We ran DFT-PBEsol on the (11-20) surface of InGaAs2 (space group R-3m) (5.8 Å film) and found that its workfunction is 4.34 eV. We ran DFT-PBEsol on a (100) slab of intermetallic Co3PtNi2 (space group C2/m, no. 12) (11.4 Å thin film) and found that its workfunction is 4.57 eV. We ran DFT-HSE06 on a (100) slab of europium rhodium silicide EuRhSi3 (space group I4mm, no. 107) (6.2 Å thin film) and found that its workfunction is 3.97 eV. We ran DFT-HSE06 on a (110) slab of manganese iron germanide Mn2FeGe (space group F-43m, no. 216) (8.0 Å thin film) (remark: doubtful) and found that its workfunction is 4.27 eV.